Computed values

We ran HSE06+D3(BJ) on monoclinic CBr2OS (P2_1/c) (at the lattice parameters of CCl2OS) and found that its calculated direct band gap is 3.796 eV, its VRH shear modulus G is 6.96 GPa, its Young's modulus E in the Hill approximation is 18.10 GPa and its νH is 0.300.

When C12H4F4Cl2Se2 (P-1) is calculated with DD-RSH-CAM, the calculated direct band gap is 4.081 eV.

When triclinic C4H4GaI3N2 (P-1) is calculated with r2SCAN-L, the calculated direct band gap is 2.358 eV.

We ran B1WC on rhombohedral Cd2Zn2STe3 (R3m) (at the lattice parameters of Hg2Zn2STe3) and found that its calculated direct band gap is 0.918 eV.

When rhombohedral sodium trichloride (R-3m) ([1-100] axis strained uniaxially by +1%) is calculated with DFT-PBEsol, the calculated direct band gap is 2.457 eV.

When C20F18N4 (P-1) is calculated with DD-RSH-CAM, the calculated direct band gap is 4.945 eV.

We ran GW (G0W0 from HSE06) on NaNbWO6 (P-421m) (-0.5% biaxial strain in the (001) plane) and found that its calculated direct band gap is 4.357 eV.

When monoclinic KInP2S7 (C2) (external pressure of 1 GPa) is calculated with GW (G0W0 from r2SCAN), the calculated direct band gap is 3.740 eV.

When anhydrous phase B (Mg14Si5O24) (ε_biax = +2% in the (001) plane) is calculated with DFT-HSE06, the calculated direct band gap is 6.448 eV, the energy relative to the unstrained structure is 8.101 meV atom⁻¹ and the average in-plane stress (tensile positive) is 6.458 GPa.

We ran HSE06+D3(BJ) on triclinic C20H10N4O2 (P-1) (external pressure of 4 GPa) and found that its calculated direct band gap is 1.698 eV and its hole effective mass (harmonic mean over directions) is 2.224 m_e.

When rhombohedral Li3VSSe3 (R3m) is calculated with r2SCAN0, the calculated direct band gap is 3.864 eV.

We ran GW (G0W0 from HSE06) on Ga4Al3NP6 (R3m) and found that its calculated direct band gap is 1.540 eV.